Simulation summary

[r2SCAN+rVV10] TaRuCoGa (space group F-43m), neutral Ru vacancy, 32-atom cell: near-Fermi-level density of states (DOS, window half-width ≈ 0.4 eV) = 0.380 states/eV per atom, spin polarisation of the electronic states near the Fermi level = 76.09 %, cell spin magnetic moment = 6.013 μB, maximum spin magnetic moment on a single atom = 1.137 μB
[PBEsol] TaIrAl (space group P-62m), Ni substituting for Ir (next to 6 Al, 2 Ir and 3 Ta), 1 in 9: near-Fermi-level density of states (DOS, window half-width ≈ 0.4 eV) = 0.480 states/eV per atom
[r2SCAN+D3(BJ)] Nb2Pt3S8Se2 (space group P-3m1), Bi_Se defect, 1 of 6 replaced: near-Fermi-level density of states (DOS, window half-width ≈ 0.4 eV) = 0.334 states/eV per atom
[HISS] Ga3N2As (space group P3m1), Va_N[0] defect (site 3 of 4), simulation box of 36 atoms: near-Fermi-level density of states (DOS, window half-width ≈ 0.4 eV) = 0.109 states/eV per atom
[PBEsol] Zr4GaC2 (space group Cmcm), Hf_Zr defect (4-fold site), 1 of 24 replaced: near-Fermi-level density of states (DOS, window half-width ≈ 0.4 eV) = 0.514 states/eV per atom
[HSE06] Y2Cu4GaAl3 (space group C222), Zn substituting for Al (4-fold site), 1 in 9: near-Fermi-level density of states (DOS, window half-width ≈ 0.4 eV) = 0.413 states/eV per atom
[r2SCAN+D3(BJ)-ATM] Ca2Mg25Sc18Ru9 (space group Pm), two solute atoms far from each other: near-Fermi-level density of states (DOS, window half-width ≈ 0.4 eV) = 0.422 states/eV per atom, pair interaction energy E_int (negative values indicate attraction) = 0.035 eV
[MS-B86bl] ordered Zr1.5Ti0.5MoN3 (space group P-1), Va_N[0] defect (next to 1 Mo, 2 Ti and 3 Zr), simulation box of 36 atoms: near-Fermi-level density of states (DOS, window half-width ≈ 0.4 eV) = 0.415 states/eV per atom
[HSE06] Zr2PdAl3 (space group P63/mmc): near-Fermi-level density of states (DOS, window half-width ≈ 0.4 eV) = 0.675 states/eV per atom
[r2SCAN+SOC] Ti5ZnSb2 (space group I4/mcm): near-Fermi-level density of states (DOS, window half-width ≈ 0.4 eV) = 0.896 states/eV per atom
[PBEsol] Ti2Ni4CdGa (space group P4/mmm), Ge_Ga defect, 1 of 4 replaced: near-Fermi-level density of states (DOS, window half-width ≈ 0.4 eV) = 1.040 states/eV per atom
[PBEsol] Hf2TiCrN4 (space group I-4m2), W substituting for Cr, 1 in 4: near-Fermi-level density of states (DOS, window half-width ≈ 0.4 eV) = 0.426 states/eV per atom, spin polarisation of the electronic states near the Fermi level = 10.65 %, maximum spin magnetic moment on a single atom = 2.354 μB